Computed values

HISS gives a near-interface Ga dangling bond (3 × N back bonds) with OH added, Si$_3$N$_4$ on polar Al$_{0.25}$Ga$_{0.75}$N faces (in the Al$_{0.25}$Ga$_{0.75}$N layer, 0.6 Å from its metal-polar (0001) boundary with Si$_3$N$_4$ (interface 1)) (remark: one site in one model; shallow levels aren't counted; a lower structure may be missing; the passivant also bonds to other atoms; the carrier is trapped on other atoms nearby; its depth differs with its charge) a q(E$_F$ = E$_{VBM}$), Al$_{0.25}$Ga$_{0.75}$N of 2 e and a stable charge state for the Fermi level at the Al$_{0.25}$Ga$_{0.75}$N conduction band minimum of 0.00 e.

HISS predicts that the H interstitial near the SiO$_2$/4H-SiC(1$\bar{1}$00) interface (1.7 Å into amorphous SiO$_2$ from interface 1, bonded to 1 O at charge +1 and to 1 O at charge -1, E$_F$ at the VBM of 4H-SiC, relative to H$_2$ molecules) (remark: one site in one model; its rebonding leaves an atom further out short of a bond; involves a charge that breaks a bond of the interface's own; the H stays a proton, with its electrons on the stack's own atoms; not checked against measurements) has a formation energy of the defect with charge q = 0 of -0.08 eV and a formation energy of the defect with charge q = -1 of 2.36 eV.

hybrid DFT (HSE06) predicts that Re$_{\mathrm{Ti}}$ in tetragonal SrTiO$_3$ (charge +2, spin 1/2, about C1 symmetry, nucleus: O with 1 Re at 1.91 Å, 1 Ti at 2.09 Å and 2 Sr at 2.73 Å, 1.91 Å from the atom with the most spin, mean of 2 alike) (remark: some of the distortion may be the host's own) has a p contribution to the site's PAW-sphere spin magnetisation of 0.054 electrons.

DD-PBE0 on HSE06 geometries predicts that Ga on P's site in zinc-blende GaP (space group F-43m) (charge +1, spin 3/2, about Td symmetry, nucleus: P with 4 Ga at 2.34 to 2.37 Å, 3.88 Å from the atom with the most spin, mean of 12 alike) (remark: the ground state is unsure; the isotropic part lacks core polarization) has an isotropic ³¹P hyperfine coupling constant of 15.6 MHz and a b(³¹P) (A∥ = a + 2b) of 7.14 MHz.

RPBE gives a Ge dangling bond (backed by two Ge and one Si) near the interface of SiO2 on relaxed Si0.25Ge0.75(001) (0.5 Å into the Si0.25Ge0.75 from interface 2, total charge 0, reaction: Ge• + NH3 → Ge-NH2 + H) (remark: one path at one site in one model; the bonds that change differ from those named; the released atom ends up bonded, not free; not checked against measurements) an energy at the top of the minimum-energy path relative to the unreacted neutral dangling bond and isolated NH$_3$ of 1.46 eV and a ΔE$_{FS}$ vs. DB⁰ + NH$_3$(g) of 1.20 eV.

r²SCAN with HSE06 band edges predicts that Fe$_{\mathrm{i}}$ in MgZn$_7$Se$_8$ (space group No. 216) (ordered alloy) (remark: a lower state may be missing; such peaks were too low in GaN) has an emission peak energy for radiative electron capture in charge state +2 of 1.00 eV.

BEEF-vdW on rescaled rev-vdW-DF2 geometries predicts that substitutional S on the Ti site 4.5 Å below the Si-terminated C49-TiSi$_2$(021) surface (lattice parameters a < c < b, relaxed S sits off-site) (remark: the same calculation in rev-vdW-DF2 missed its lab check on pure metals; the real surface would probably be partly covered by its own adatoms; metastable, as a structure with a displaced host atom lies lower) has an E$_{sub}$ (S from H$_2$S(g) − H$_2$(g), Ti to Ti(s)) of 4.11 eV.

DFT (PBEsol) predicts that diffusion of the pair of substitutional Cl and a vacancy on Si sites along the (112)[1-10] symmetric tilt grain boundary in C11b MoSi2 (remark: not checked against measurements) has a segregation energy referenced to the identical defect in bulk MoSi$_2$ (negative values favor segregation) of -2.49 eV.

harmonic transition-state theory on optB88-vdW//rev-vdW-DF2 predicts that the reaction Ru(EtCp)(dmpd)* → Ru(dmpd)* + (EtCp)* on Ru(10-15) precovered with 5.9 O per nm² (1.69 nm² cell, dmpd: 2,4-dimethylpentadienyl) (remark: the same calculation in rev-vdW-DF2 missed its lab check on clean surfaces' barriers; the layer rearranges into a higher form than its reference, and a lower one may exist; the barrier may be far too high, as the path may not begin at the reactant's lowest pose; the search may have missed a lower arrangement of the layer; may be too fast, as any rise to the separated fragments isn't counted) has a log10 k$_f$(200 °C) in s⁻¹ of -10.4, a log10 k$_f$(300 °C) in s⁻¹ of -6.1 and a log10 k$_f$(400 °C) in s⁻¹ of -3.2.

RPBE predicts that Co_4/NH-TiN(111) (full NH layer on the next N sites) (lowest-energy geometry found, no chemical reaction with the support) (remark: the same calculation in r2SCAN+rVV10 missed its lab check; the intact adatom is only metastable; rests on an intact structure that is metastable against reacting with the surface; an idealized termination) has an energy gain per atom on clustering of isolated adatoms (positive if clustering is favorable) of 0.44 eV and an energy required to detach a single atom from the cluster onto the bare surface as an isolated adatom of -0.27 eV.

HSE06-D3(BJ)//r²SCAN+rVV10 predicts that the reaction SiH3* → SiH2* + H* (decomposition of an adsorbed fragment; the group's H moves to a surface Si atom that is three or more bonds from its site) at the two atoms of one dimer (Si-SiH3 and Si-H) on otherwise clean Si(001) 2×1 surface with one C atom in the nearest equivalent outermost-layer site not bonded to the site (surface cell area 2.36 nm²) (remark: not checked against measurements; a bare dimer is flat rather than buckled in some state) has an energy change of the reaction of 0.61 eV and a reaction energy for forming the product at the most favourable site found of -0.76 eV.

G0W0@ωB97X-D3(BJ)//ωB97X-D3(BJ) predicts that gaseous HfCp(NMe2)3 (name: (cyclopentadienyl)tris(dimethylamido)hafnium) (remark: not checked against measurements) has a vertical ionization energy from occupied level 13 (counted from the HOMO, degenerate levels as one) of 15.3 eV, a vertical ionization energy from occupied level 14 (counted from the HOMO, degenerate levels as one) of 15.6 eV, a vertical ionization energy from occupied level 15 (counted from the HOMO, degenerate levels as one) of 17.5 eV, a vertical ionization energy from occupied level 16 (counted from the HOMO, degenerate levels as one) of 18.0 eV, a vertical ionization energy from occupied level 17 (counted from the HOMO, degenerate levels as one) of 19.5 eV and a vertical ionization energy from occupied level 18 (counted from the HOMO, degenerate levels as one) of 22.4 eV.

rev-vdW-DF2 predicts that a bilayer of PtSSe (S-Pt-Se from the bottom) in AbC AbC stacking (atomic planes listed from the bottom, A/B/C for anions and a/b/c for cations) (remark: not checked against measurements) has a valence band edge referenced to the upper vacuum level of -4.923 eV and a CBM energy referenced to the top-surface vacuum level of -4.457 eV.

HSE06 ΔSCF on r²SCAN geometries gives Si on Hf's site next to Y on Hf's site in HfSiO4 (space group I41/amd) (charge -1, atom: Y with 8 O at 2.17 to 2.49 Å, part of the defect) (remark: such values missed their lab check, which had only other elements) a ΔE$_B$(Y 3d) relative to Y_Hf (q = -1) of 0.14 eV.

HSE06 ΔSCF on r²SCAN+rVV10 geometries gives a surface O atom (bonded to Si, and to Mo of the adsorbate; 0.4 Å below the adsorbate-free surface's top heavy atom) beside the adsorbed product of the step O-Mo(NMe2)3* + H2O → O-Mo(NMe2)2(OH)* + HNMe2 (earlier: Mo(NMe2)4 binds at O-H and loses NMe2 as HNMe2) on silanol-terminated SiO$_2$ (α-cristobalite, (101) face) with 4.9 single ≡Si–OH sites per nm² (adsorbed at an areal density of 0.61/nm²) (remark: its lab check passed, but had no case like this; not fully relaxed in its magnetic state; the product may have lower forms) an O 1s core ionization energy (relative to the vacuum level of the surface with no adsorbate, calibrated using one experimental peak) of 536.61 eV and an O 1s binding energy shift relative to the substrate peak of -1.34 eV.

TASK gives an O vacancy with 2 N in place of 2 O beside it near the interface of Al2O3 on Al0.25Ga0.75N(0001) (a-Al$_2$O$_3$/Al$_{0.25}$Ga$_{0.75}$N(0001) Ga-face, interface 1, 0.8 Å into the a-Al$_2$O$_3$) (remark: one site in one model; the same calculation in HSE06 missed its lab check) a (0/-2) charge transition level above the VBM of Al$_{0.25}$Ga$_{0.75}$N of 3.13 eV.

DFT (r2SCAN) gives N on O's site near the interface of SiO2 on the polar faces of GaN (1.3 Å into the amorphous SiO2 from interface 1, the Ga face, (0001), of GaN against SiO2, at a site bonded to 1 Ga + 1 Si) (remark: one site in one model; includes a wider rearrangement of the stack; not converged with the cell's size; the same calculation in HSE06 missed its lab check) a (+3/0) charge transition level above the VBM of GaN of 0.47 eV.

HSE06 on r²SCAN+rVV10 geometries gives Ga$_2$SeTe$_2$ quintuple layer of α-In$_2$Se$_3$ type (Te-Ga-Te-Ga-Se from the top) (relative to polar (tetrahedral site at bottom), AbCaB stacking with both metal sites octahedral and the middle anion centred, polar lattice) (remark: not checked against measurements; rough, as the gap is nearly or fully closed; the polar form is unstable) a total energy referenced to the polar state of 408.88 meV per 5-atom cell.

DFT (PBEsol) predicts that Pd grain-boundary diffusion in fcc Cu along the Σ5 (210)[001] symmetric tilt boundary (remark: the same calculation in r2SCAN missed its lab check) has an energy of the segregated solute minus that at its most stable site in bulk Cu of -0.32 eV.

r²SCAN with semicore states gives a Zn atom (bonded to 5 O at 2.00 to 2.22 Å) in amorphous oxide of In and Zn in the atomic ratio 1:2 (pristine, quenched model 7) (remark: such values missed their lab check; a learned potential made the glass) a ⁶⁷Zn quadrupole coupling constant (C_Q) of 11.2 MHz.

DFT (r2SCAN) gives a Zn atom (bonded to 4 O; 2.46 Å from the defect) at interstitial H (charge +1; as a hydroxyl; nearest metals Zn at 2.3 Å, Zn at 2.5 Å, Zn at 2.5 Å, Zn at 2.6 Å and Zn at 2.7 Å) in amorphous oxide of Ga and Zn in the atomic ratio 1:5 (remark: such values missed their lab check; a learned potential made the glass) a ⁶⁷Zn quadrupole coupling constant (C_Q) of -26.4 MHz and an EFG tensor asymmetry of 0.48.

RPBE//r²SCAN+rVV10 predicts that the reaction Hf(Me2amd)* + 3 F* → Hf vacancy + HfF3(Me2amd)(g) (Me2amd = N,N'-dimethylacetamidinate) at a top Hf atom (originally bonded to 6 F) on HfF4(-111) (1.78 nm² cell) (remark: not checked against measurements) has an E$_{des}$ of the etch product of 1.27 eV.

RPBE predicts that C migration in bulk Mo (remark: the same calculation in r2SCAN missed its lab check) has a diffusion barrier of interstitial C of 1.24 eV.

r²SCAN+rVV10 gives Si on Se's site in free-standing monolayer GaSe (remark: such values missed their lab check) a (2+/+) level relative to the valence band maximum of -0.96 eV, a (2+/+) level's depth below the conduction band minimum of 3.56 eV, an absolute (+2/+1) transition level (vacuum level = 0) of -7.05 eV, a (+/0) level relative to the valence band maximum of -0.10 eV, a (+/0) level's depth below the conduction band minimum of 2.69 eV and an absolute (+1/0) transition level (vacuum level = 0) of -6.18 eV.

HSE06 ΔSCF on r²SCAN+rVV10 geometries predicts that an F atom (bonded to Ge of the surface; F-surface Ge 1.77 Å) of reacted SF4 (split into F2S (on Ge) and 2 × F (on Ge)) on bare Ge(100), with buckled dimers (p(2×2)) (coverage 0.78 per nm²) (remark: its lab check passed, but had no case like this; other products may be lower) has a F 1s core ionization energy (relative to the vacuum level of the surface with no adsorbate, calibrated using one experimental peak) of 688.39 eV.

r²SCAN ΔSCF on r²SCAN+rVV10 geometries predicts that a surface Al atom (bonded to 9 Al, and to O of the adsorbate; level with the adsorbate-free surface's top heavy atom; one of 2 alike) beside reacted NO (split into N (on Al) and O (on Al)) on bare Al(111) (coverage 0.91 per nm²) (remark: its lab check passed, but had no case like this; other products may be lower) has an Al 2p3/2 BE (vs. E$_F$, one-point calibration to experiment) of 73.06 eV, an Al 2p3/2 binding energy shift relative to the substrate peak of 0.41 eV, an Al 2p3/2 XPS shift due to initial-state effects, measured from the substrate's own peak of 0.32 eV and an Al 2p3/2 final-state shift vs. the substrate line of 0.09 eV.

PBEsol ΔSCF on r²SCAN+rVV10 geometries predicts that a surface Al atom (bonded to 3 N, and to N of the adsorbate; 1.6 Å below the adsorbate-free surface's top heavy atom) beside intact adsorbed SiMe3(NMe2) on partially F-terminated AlN(0001) (three F to every four top Al atoms) (adsorbed at an areal density of 1.00/nm²) (remark: its lab check passed, but had no case like this; the slab has an unscreened polarization field; the slab's own field lowers the top's lines by roughly 0.55 eV against the substrate's; a bond of the surface opens) has an Al 2p3/2 binding energy shift relative to the substrate peak of 0.35 eV.

DFT (r2SCAN) predicts that a B$_{\mathrm{Ga}}$-Li$_{\mathrm{Ga}}$ pair in GaN (total magnetic moment 1 μB for q = +1 and 0 μB for q = 0, metastable configuration at q = 0) (remark: the same atoms are lower as another defect; the spin is unsure; such energies were too low in their lab check) has a vertical luminescence energy for conduction-band electron capture, initial defect charge +1 of 0.37 eV and a vertical valence-band-to-defect transition energy, initial charge +1 of 2.00 eV.

LDA on PBEsol geometries gives site-exchange disorder in Al$_3$V (space group No. 139) (D0₂₂ structure, antisite disorder with LRO S = 0.75 (1 ordered, 0 random), initial magnetic moments parallel) an electronic density of states at the Fermi energy, N(E$_F$) of 0.49 states/(eV atom) and a ΔE per atom with respect to the ideal crystal of 0.115 eV/atom.

hybrid DFT (HSE06) predicts that N$_{\mathrm{O}}$ in sinoite (Si$_2$N$_2$O) (total magnetization (μB): 1 for q = 0, 0 for q = -1) has a mass-weighted displacement ΔQ between charge states 0 and -1 of 1.56 amu^½ Å and a maximum atomic displacement between charge states 0 and -1 of 0.26 Å.

rev-vdW-DF2 gives gaseous Hg2I4, the dimer of HgI2 (from the crystal with space group P42/nmc, 2 formula units per primitive cell) a permanent dipole moment of 0.00 D and a lowest harmonic vibrational frequency of 7 cm^-1.

harmonic transition-state theory on rev-vdW-DF2 gives dissociation of adsorbed PH$_3$ into PH$_2$* and H* on Al-terminated NiAl(100) (remark: this method missed its lab check on barriers) a log10 k$_f$(200 °C) in s⁻¹ of 9.5, a log10 k$_f$(300 °C) in s⁻¹ of 10.0, a log10 k$_f$(400 °C) in s⁻¹ of 10.4, a log10 k$_b$ (s⁻¹ per site, unit coverages) at 300 °C of -0.3 and a reactive sticking coefficient at 300 °C (log10) of 0.0.